Simulation summary

tetragonal Li-La-In compound LiLaIn6 (P4/mmm) by MACE-MPA-0 (machine-learned potential) -> formation energy from the elements -0.31 eV per atom
trigonal B2NP (P3m1) by r²SCAN+D3(BJ) -> N(E) within ~0.4 eV of EF 0.229 states/eV per atom
MgCu4Sn (F-43m), +2% uniaxial strain along [110] by PET-OMat-S (machine-learned potential) -> strain-induced change in total energy 2.447 meV/atom, longitudinal stress in uniaxial tension (+) or compression (−) 2.607 GPa
AlInZr2N4 (Cmmm) by PET-OMat-S (machine-learned potential) -> mean atomic volume 11.8 Å³ per atom